MgCd4Te5 (I-4m2) was studied in r2SCAN+rVV10 with HSE06 band edges, where its p type limit above valence band equals -0.05 eV and its n type limit below conduction band equals -0.14 eV.
Within r2SCAN with HSE06 band edges, BaCuSF (P4/nmm) is found to have a p type limit above valence band of -0.56 eV and a n type limit below conduction band of 1.86 eV.
Within r2SCAN with HSE06 band edges, PbB4O7 (Pmn21) is found to have a p type limit above valence band of 0.67 eV and a n type limit below conduction band of 1.81 eV.
IrS2 (Pnma) was studied in r2SCAN with HSE06 band edges, where its p type limit above valence band equals -0.78 eV and its n type limit below conduction band equals -0.50 eV.
tetragonal perovskite SrSnO3 was studied in r2SCAN with HSE06 band edges, where its p type limit above valence band equals 0.92 eV and its n type limit below conduction band equals -0.98 eV.
Zn4TeSe3 (P-43m) was studied in r2SCAN+rVV10 with HSE06 band edges, where its p type limit above valence band equals -0.36 eV and its n type limit below conduction band equals -0.09 eV.
Cu6Zn3Sn3Se4S8 (Cm) was studied in r2SCAN with HSE06 band edges, where its p type limit above valence band equals 0.07 eV and its n type limit below conduction band equals 0.39 eV.
Rb3Pr3P4S16 (P-1) was studied in r2SCAN+rVV10 with HSE06 band edges, where its p type limit above valence band equals 0.55 eV and its n type limit below conduction band equals 1.05 eV.
rooseveltite (BiAsO4) was studied in r2SCAN with HSE06 band edges, where its p type limit above valence band equals 1.63 eV.